Simulation summary

ordered PbSe$_{0.6}$Te$_{0.4}$(100) surface (space group C2/m), 19.4 Å thick by GGA-PBE -> EA 4.1 eV
carbon, Li$_{\mathrm{C}}$ in a sheet, 2.08% Li substitution by HSE (remark: doubtful: the k-mesh, or the interpolation on it, may be too coarse) -> EA 4.0 eV
ordered In$_{0.8}$Al$_{0.2}$As$_{0.4}$Sb$_{0.6}$(11$\bar{2}$0) surface (space group R3m), 9.0 Å thick by GGA-PBE -> EA 4.0 eV
Sc2Ge2Se5 (space group P-3m1), sheet, 2 layers by r²SCAN -> EA 4.9 eV
ordered In$_{0.5}$Ga$_{0.5}$Te (space group P6$_{3}$mc), 2D sheet, 1L by optB86b-vdW (remark: doubtful) -> EA 4.1 eV
ordered HfS$_{1.5}$Se$_{0.5}$, Va$_{\mathrm{Hf}}$ (q = 0) (next to 5 S and 1 Se) in a sheet, simulation box of 36 atoms by GGA-PBEsol -> EA 5.0 eV
lithium aluminum oxide(001) surface (space group P4$_{1}$2$_{1}$2), 4.7 Å thick by HSE06@PBE -> EA 2.2 eV
BaSnPCl (space group R3m), sheet, 1 layer by DFT-LDA (remark: doubtful) -> EA 3.9 eV
ordered ScTa$_{0.5}$Nb$_{0.5}$O$_{4}$(001) surface (space group Immm), 10.3 Å thick by GGA-PBE -> EA 4.9 eV
PbCdTe$_{2}$(10$\bar{1}$0) surface (space group R$\bar{3}$m), 5.2 Å thick by GGA-PBE -> EA 4.0 eV
double perovskite Ba$_{2}$CaMoO$_{6}$(110) surface, 5.9 Å thick by GGA-PBEsol -> EA 2.2 eV
orthorhombic bismuth(III) selenide, 2D sheet, 2L by r2SCAN+D3(BJ) -> EA 4.2 eV
beta-NaFeO2-type magnesium silicon nitride(100) surface, 10.6 Å thick by GGA-PBE -> EA 2.6 eV
ordered PbSe$_{0.75}$S$_{0.25}$, 2D sheet by GGA-PBE -> EA 3.2 eV
wurtzite-derived zinc silicon nitride(100) surface, 7.9 Å thick by GGA-PBE -> EA 3.3 eV
ZrSn3S8 (space group P2/m), sheet, 1 layer by HSE06@PBE -> EA 5.5 eV
Al2AsSb (space group R3m), (11-20) surface, 10.6 Å film by HSE -> EA 4.3 eV
AuInTe$_{2}$(11$\bar{2}$0) surface (space group R3m), 9.1 Å thick by GGA-PBEsol -> EA 4.3 eV
BiSbTe3 (space group Cm), sheet, 2 layers by DFT-LDA -> EA 4.4 eV
In$_{2}$CO(11$\bar{2}$0) surface (space group P$\bar{6}$m2), 7.7 Å thick by DFT-LDA -> EA 4.8 eV
GeSiO4 (space group Cmmm), (100) surface, 12.1 Å film by r²SCAN -> EA 4.8 eV
silica, (100) slab, thickness t ≈ 8 Å by GGA-PBE -> EA 4.1 eV
matlockite (PbFCl), (100) face, 8.1 Å thick by GGA-PBEsol -> EA 2.9 eV
chalcopyrite silver indium selenide(110) surface, 6.6 Å thick by GGA-PBE -> EA 4.3 eV